We ran r2SCAN+D4 on orthorhombic AgCuIn2S2Te2 (Fmm2, No. 42) (remark: doubtful: it includes the strain energy of another functional's geometry) and found that its ΔHf is -0.5 eV atom⁻¹.

We ran hybrid DFT (HSE06) on cubic CuLaPdY (F-43m, No. 216) and found that its theoretical E_gap is 0.0 eV.

When rhombohedral BaIrNiZn(11-20) (R3m, No. 160) (8.5 Å film) is calculated with hybrid DFT (HSE06) (remark: doubtful: it includes the strain energy of another functional's geometry), the γ_surf is 1.1 J/m^2.

When a nanosheet of tetragonal GeNi5S2 (I4/mmm, No. 139) (1 layer) is calculated with DFT (LDA), the electron work function is 5.3 eV.

We ran DFT (PBEsol) on a titanium substitutional on manganese in tetragonal F5MnRb2 (P4/mmm, No. 123) (1 in 4) (remark: doubtful: the moment doesn't fit the electron count, so bands are partly filled on this k-mesh) and found that its net magnetic moment of the simulation cell (spin only) is 4.321 μ_B and its maximum site-projected spin moment is 3.731 μ_B.

We ran DFT (r2SCAN) on a nanosheet of monoclinic NbS3Te3W2 (Cm, No. 8) (2 layers) (remark: doubtful) and found that its electron work function is 5.0 eV.

We ran HSEsol on alpha-gallium dibromide(001) (15.0 Å film) and found that its EA is 3.2 eV.

We ran DFT (PBEsol) on monoclinic Sc3SiTe5Y2 (C2/m, No. 12) and found that its electronic density of states near the Fermi level (within about 0.4 eV) is 0.283 states/eV per atom and its energy relative to the composition-weighted average of Sc5SiTe5 and Y5SiTe5 in their C2/m forms is 24.65 meV atom⁻¹.

We ran DFT (r2SCAN) on cubic Ba2H6Os(111) (Fm-3m, No. 225) (4.6 Å film) and found that its EA is 0.7 eV.

When Pb substituting for In in InGa2AlP4 (Pm) (1 in 4) is calculated with DFT (PBEsol), the substitution energy is 1.7 eV.

We ran DFT (r2SCAN) on a neutral molybdenum-on-chromium antisite defect in rhombohedral CrHf2Mo3 (R-3m, No. 166) (24-atom cell) and found that its average outward breathing displacement of the defect's nearest neighbours is 0.045 Å and its largest atomic shift in the host crystal is 0.046 Å.

When a neutral Cu-on-Pd antisite (6-fold site) in Pd5CuSe8 (I-4m2) (28-atom cell) is calculated with DFT (r2SCAN), the average outward breathing displacement of the defect's nearest neighbours is -0.023 Å and the largest atomic shift in the host crystal is 0.055 Å.